Task: estimate the r2SCAN meta-GGA result for CdSnSSe (No. 10) (-0.8% biaxial strain in the (001) plane).
Answer: onset of strong absorption (10 per μm) 1.490 eV, reflectance at 589 nm 47.74 %, refractive index at 589 nm 4.019, refractive index at 193 nm 1.143 and extinction coefficient at 193 nm 1.855

Task: estimate the DFT (PBEsol) result for ZrSnSi2O8 (I-4) (-3% biaxial strain in the (001) plane).
Answer: onset of strong absorption (10 per μm) 4.156 eV, reflectance at 589 nm 13.70 %, refractive index at 589 nm 2.175, extinction coefficient at 589 nm 0.000, refractive index at 193 nm 2.381 and extinction coefficient at 193 nm 0.566

Q: What does r2SCAN meta-GGA give for Cu2BaGeS4 (No. 121)?
A: The onset of strong absorption (10 per μm) is 2.251 eV, the reflectance at 589 nm is 28.66 %, the refractive index at 589 nm is 3.290 and the extinction coefficient at 193 nm is 1.416.

Q: What does DFT (PBEsol) give for SnMg2SiN4 (No. 121) (+0.5% uniaxial strain along [001])?
A: The onset of strong absorption (10 per μm) is 3.348 eV, the reflectance at 589 nm is 19.80 %, the refractive index at 589 nm is 2.597, the extinction coefficient at 589 nm is 0.120, the refractive index at 193 nm is 2.451 and the extinction coefficient at 193 nm is 1.172.

Task: estimate the HSE06+D3 result for PbLa2I2 (No. 166).
Answer: onset of strong absorption (10 per μm) 1.084 eV, reflectance at 589 nm 23.93 %, refractive index at 589 nm 2.418, extinction coefficient at 589 nm 1.015, refractive index at 193 nm 1.734 and extinction coefficient at 193 nm 1.895

Q: What does SCAN0 give for AgAlGeS4 (I-4) (+2% uniaxial strain along [001])?
A: The onset of strong absorption (10 per μm) is 4.390 eV, the reflectance at 589 nm is 16.79 %, the refractive index at 589 nm is 2.389, the extinction coefficient at 589 nm is 0.000, the refractive index at 193 nm is 2.900 and the extinction coefficient at 193 nm is 1.165.

Q: What does MGGAC give for Ca2Cs2PAs (No. 99)?
A: The onset of strong absorption (10 per μm) is 3.114 eV, the reflectance at 589 nm is 18.31 %, the refractive index at 589 nm is 2.496, the extinction coefficient at 589 nm is 0.000, the refractive index at 193 nm is 1.012 and the extinction coefficient at 193 nm is 1.370.

Q: What does GW (G₀W₀@PBE) give for GeSiO3 (No. 221) (on the lattice of GeTiO3)?
A: The onset of strong absorption (10 per μm) is 3.802 eV, the reflectance at 589 nm is 19.63 %, the refractive index at 589 nm is 2.591, the extinction coefficient at 589 nm is 0.000, the refractive index at 193 nm is 2.126 and the extinction coefficient at 193 nm is 2.190.